Simulation summary

SnTa₃Cs₂Sb₄ (R3̄m, rhombohedral)
functional: r2SCAN+rVV10
energy relative to competing phases: -27 meV/atom
DOS at EF: 0.20 per eV per atom

α-LaB₃O₆
functional: r2SCAN meta-GGA
energy relative to competing phases: 2 meV/atom

V₂ThPbO₈ (I4̄, tetragonal)
functional: r2SCAN meta-GGA
energy relative to competing phases: 8 meV/atom

Ba₂H₂Te (I4/mmm, tetragonal)
functional: r2SCAN meta-GGA
energy relative to competing phases: 0 meV/atom

IrB (P6₃/mmc, hexagonal)
functional: DFT (PBE)
energy relative to competing phases: 23 meV/atom

Rh₂Ra (P4₃32, cubic)
functional: r2SCAN meta-GGA
energy relative to competing phases: -28 meV/atom
DOS at EF: 0.78 per eV per atom

Pb₃Te₄ (R3̄m, rhombohedral)
functional: r2SCAN+rVV10
energy relative to competing phases: 130 meV/atom
DOS at EF: 0.79 per eV per atom

PaCsO₃ (Cmmm, orthorhombic)
functional: r2SCAN+rVV10
energy relative to competing phases: 29 meV/atom

Bi2Pd2Pt7Te6 (Cm)
functional: r2SCAN+rVV10
energy relative to competing phases: 26 meV/atom
DOS at EF: 0.42 per eV per atom

ZnBeAlF7 (P21/m)
functional: r2SCAN meta-GGA
energy relative to competing phases: 38 meV/atom

SnNiMg (Pnma, orthorhombic)
functional: r2SCAN meta-GGA
energy relative to competing phases: 56 meV/atom
DOS at EF: 0.32 per eV per atom

Cu₃I₂Cl (Pnma, orthorhombic)
functional: r2SCAN+rVV10
energy relative to competing phases: 46 meV/atom